Simulation summary

PBEsol gives Mg diffusion in bulk Rh (remark: the same calculation in r2SCAN missed its lab check) a vacancy-mediated migration barrier of substitutional Mg on Rh sites, as an Mg–vacancy pair of 1.95 eV.